Simulation summary

With rSCAN, we obtain for WRu2Ga [P4/mmm] a density of electronic states g(E) within roughly 0.2 eV on either side of the Fermi level of 0.588 states/eV per atom and an average Fermi velocity of 4.946 10⁵ m/s.
Calculations on scheelite-type PbWO4 [I41/a] (+1% uniaxial strain along [001], other dimensions held) with r2SCAN yield a harmonic mean of the directional hole effective masses of 1.461 m_0, an E_strain of 0.256 meV per atom and a stress along the uniaxial loading direction (positive for tension) of 0.976 GPa.
With PBEsol, we obtain for Hg3BeTe4 [R3m] a ΔEf of -0.13 eV/atom.
With evGW@r2SCAN, we obtain for stannite Cu2HgSiTe4 [I-42m] (at 4 GPa) a calculated energy gap of 0.68 eV.